Task: estimate the GGA-PBEsol result for MoBi2O6 in I-42m.
Answer: ΔE_f -1.6 eV atom⁻¹

Task: estimate the HSE result for In2Al2PSb3 in Pmm2.
Answer: ΔE_f -0.3 eV atom⁻¹

Task: estimate the BEEF-vdW result for Ga5ZnLu in P4/mmm.
Answer: ΔE_f -0.2 eV atom⁻¹

Task: estimate the PET-OMat-S (machine-learned potential) result for In4CuSb4S in R3m.
Answer: ΔE_f 0.0 eV atom⁻¹

Q: What does r²SCAN give for HfTeCl2 in R3m?
A: The ΔE_f is -1.1 eV atom⁻¹.

Q: What does PET-OMat-S (machine-learned potential) give for V4GeSn3 in P-43m (remark: not the ground state)?
A: The ΔE_f is 1.1 eV atom⁻¹.

Q: What does OFR2 give for SnZrTe in P4/nmm?
A: The ΔE_f is -0.8 eV atom⁻¹.

Q: What does HSE give for GaIn2Ag3O6 in C2/m?
A: The ΔE_f is -1.1 eV atom⁻¹.

Task: estimate the GGA-PBEsol result for AlNiAgMg in F-43m.
Answer: ΔE_f -0.3 eV atom⁻¹

Q: What does r²SCAN give for NbWS2Se2 in P3m1 (remark: doubtful: it includes the strain energy of another functional's geometry)?
A: The ΔE_f is -0.9 eV atom⁻¹.

Task: estimate the PET-OMat-S (machine-learned potential) result for GaNaS2 in I4/mcm.
Answer: ΔE_f -0.9 eV atom⁻¹

Task: estimate the HSE result for Y3GaAl2N6 in P3m1.
Answer: ΔE_f -1.2 eV atom⁻¹

Q: What does GGA-PBEsol give for Zn3CdMg2S6 in P3m1?
A: The ΔE_f is -1.0 eV atom⁻¹.

Task: estimate the r²SCAN result for InSbO3 in R3m.
Answer: ΔE_f -1.5 eV atom⁻¹

Q: What does GGA-PBEsol give for InZn2LaMg in I-4m2?
A: The ΔE_f is -0.4 eV atom⁻¹.

Q: What does SevenNet-0 (machine-learned potential) give for Pd3NiSi8 in Pm-3m?
A: The ΔE_f is -0.3 eV atom⁻¹.

Task: estimate the r2SCAN+SOC result for CuLa2Ba in P4mm.
Answer: ΔE_f 0.0 eV atom⁻¹

Task: estimate the SCAN result for Bi2Mn2Ba in P-3m1 (remark: not the ground state; doubtful: it includes the strain energy of another functional's geometry).
Answer: ΔE_f -0.4 eV atom⁻¹

Task: estimate the PET-OMat-S (machine-learned potential) result for SnPd2Li in Fm-3m.
Answer: ΔE_f -0.7 eV atom⁻¹

Q: What does GGA-PBEsol give for Al2GaInP4 in Cm?
A: The ΔE_f is -0.4 eV atom⁻¹.

Q: What does r2SCAN+SOC give for YbCs2Cl4 in I4/mmm (remark: doubtful: it includes the strain energy of another functional's geometry)?
A: The ΔE_f is -2.5 eV atom⁻¹.

Q: What does mBEEF give for Tl2NaKCl4 in P2/m?
A: The ΔE_f is -1.6 eV atom⁻¹.

Q: What does PET-OMat-S (machine-learned potential) give for Ga6HfTi in P4/mmm?
A: The ΔE_f is -0.3 eV atom⁻¹.

Q: What does GGA-PBEsol give for AlNi2Y in P4/mmm?
A: The ΔE_f is -0.4 eV atom⁻¹.